We ran r²SCAN+D3(BJ) on SiSe2 (Pa-3, no. 205) and found that its density of states within about 0.4 eV of the Fermi level is 0.330 states/eV per atom and its energy relative to the Ibam structure is 477.6 meV/atom. We ran PBE on FeAl2O4 (Fd-3m) (+2% uniaxial strain along [110]) (remark: doubtful: the average over energy may be far from the value at the Fermi level itself, and can even change the other way) and found that its density of states within about 0.4 eV of the Fermi level is 0.394 states/eV per atom. We ran PBEsol on WZrTi2Si8 (Amm2, no. 38) (on the lattice of HfZrTi2Si8) and found that its density of states within about 0.4 eV of the Fermi level is 0.424 states/eV per atom. We ran rev-vdW-DF2 on Ti2PtNiSi2 (Pmn21, no. 31) (+0.75% biaxial strain in the (010) plane) and found that its density of states within about 0.4 eV of the Fermi level is 0.492 states/eV per atom. When VPt3Se8 (P-3m1, no. 164) is calculated with optB86b-vdW, the density of states within about 0.4 eV of the Fermi level is 0.388 states/eV per atom, the spin polarisation near the Fermi level is 41.44 % and the largest spin moment on one atom is 1.609 μB. When TaWS4 (Cm) (+2.4% uniaxial strain along [100]) is calculated with PBE+D3(BJ) (remark: doubtful: the average over energy may be far from the value at the Fermi level itself, and can even change the other way), the density of states within about 0.4 eV of the Fermi level is 0.321 states/eV per atom. We ran PBEsol on Co2Al13Cd (Amm2, no. 38) and found that its density of states within about 0.4 eV of the Fermi level is 0.422 states/eV per atom. We ran PBE on Hf4Zr3C3N4 (I4mm, no. 107) (-2% uniaxial strain along [100]) and found that its density of states within about 0.4 eV of the Fermi level is 0.238 states/eV per atom, its energy relative to the unstrained cell is 6.647 meV/atom and its uniaxial stress, positive in tension is -8.682 GPa.